DFT results

| crystal | case | method | remark | direct multiphonon-emission cross section for conduction-band electron capture at 300 K, q = +2 [cm²] |
|---|---|---|---|---|
| monoclinic Ga$_{2}$O$_{3}$ | sulfur-for-oxygen substitution, O site, CN = 3 (Ga), d$_{avg}$ = 1.91 Å, M = 0 μB (q = +2), 1 μB (q = +1) | DD-r2SCAN + one-dimensional multiphonon theory with HSE06 coupling | a lower electronic state was found; one charge is never the lowest (negative U); one vibration describes it poorly; from an extrapolated curve; other routes probably dominate; such values missed their lab check badly, and real capture can be far faster | 2.5e-14 |